Pt2B in Pnnm, at 4 GPa
functional: WC
mean density of states in a window of roughly ±0.2 eV centred on EF: 0.251 states/eV per atom

COSe in #160, in the COS lattice
functional: rVV10
elastic constant C13: 5.67 GPa
elastic constant C33: 75.85 GPa
elastic constant C44: 4.48 GPa
Hill-averaged Poisson ratio: 0.299